First-principles data

Formula & System & Theory & Remark & C_Q(¹⁷O) [MHz] \\
\hline
a-InGaZnO4 (cooling rate 270 K/ps) & O atom (bonded to 1 In and 3 Ga; to 1 In and 2 Ga without the defect; 2.83 Å from the defect) at an O vacancy holding one H (charge +1; as H on metal; the missing O was bonded to 1 In and 2 Ga; nearest metals Ga at 1.8 Å, Ga at 2.0 Å, In at 2.5 Å, In at 3.2 Å and Zn at 3.2 Å) & HSE06 on r²SCAN geometries & such values missed their lab check; a learned potential made the glass; includes a lasting rearrangement of the glass; the sign means little, as η is near 1 & -4.11 \\